Formula & Case & Method & d_Zn-P (new bond, final state) [Å] & d_C-In (new bond, final state) [Å] \\
\hline
adsorbate-free InP(110) & reaction ZnEt2 → ZnEt* + Et* (dissociative adsorption), slab model with a 1.47 nm² lateral cell & r²SCAN+rVV10 & 2.22 & 2.19 \\